Within PBEsol, the band of the Ru-C stretch of CH bonded to two C and Ru (the higher in wavenumber of 2 such; 2 modes per cell) at the reacting site before the step O-H* + O-Ru(EtCp)* → (O)2Ru* + EtCpH (earlier: Ru(EtCp)(dmpd) binds at O-H and loses dmpd as Hdmpd; dmpd = 2,4-dimethylpentadienyl) on amorphous SiO2 surface carrying 4.1 × 10¹⁴ OH/cm² (simulation cell of 1.5 nm²) (remark: such values missed their lab check in r2SCAN+rVV10; one small patch, and a learned potential made the glass; less sure, as it couples to atoms that were held) is found to have an intensity-weighted centroid of the harmonic frequencies of 496 cm-1.